Simulation summary

## cubic TaNb2Ru in F-43m, keeping the TaV2Ru lattice
LDA results
calculated bandgap energy: 0.0 eV